Calculated properties

At the r²SCAN level, intermetallic Zr₃In (Pm-3n) shows a distance between nearest zirconium atoms of 2.82 Å and a nearest-neighbour Zr–In distance of 3.16 Å. According to r2SCAN+U, K2PbPuCl8 (P2/m) has a nearest-neighbour Pu–Cl distance of 2.59 Å, a nearest-neighbour Pb–Cl distance of 2.76 Å and a nearest-neighbour K–Cl distance of 2.99 Å. According to r²SCAN, intermetallic La₁₂Cu₅Ga (Immm) has a distance between nearest copper atoms of 2.52 Å, a nearest-neighbour La–Cu distance of 2.93 Å and a nearest-neighbour La–Ga distance of 3.28 Å. According to r²SCAN, Y2Cu3InGa4 (P-4m2) has a nearest-neighbour Cu–Ga distance of 2.32 Å, a nearest-neighbour In–Ga distance of 2.63 Å and a nearest-neighbour Y–Ga distance of 3.13 Å. According to r²SCAN, the hafnium niobium silicide HfNbSi (I4/mmm) has a distance between nearest niobium atoms of 2.69 Å and a nearest-neighbour Hf–Si distance of 2.74 Å. At the r²SCAN level, the gold gallium bismuth antimonide Au₄GaBi₂Sb (P2/m) shows a nearest-neighbour Au–Ga distance of 2.68 Å, a nearest-neighbour Au–Sb distance of 2.79 Å and a nearest-neighbour Au–Bi distance of 2.92 Å. According to r²SCAN, the barium scandium fluoride BaScF₆ (R-3m) has a nearest-neighbour Sc–F distance of 2.01 Å and a nearest-neighbour Ba–F distance of 2.73 Å. According to r²SCAN, Ca4Ti4GeSi3O20 (P1) has a nearest-neighbour Si–O distance of 1.63 Å, a nearest-neighbour Ge–O distance of 1.75 Å, a nearest-neighbour Ti–O distance of 1.83 Å and a nearest-neighbour Ca–O distance of 2.25 Å.